DFT results

| formula | space group | case | method | volume [Å³/atom] |
|---|---|---|---|---|
| Al2NP | Pmc21, #26 | pressurized to 8 GPa | PET-OMAD-S (machine-learned potential) | 13.9 |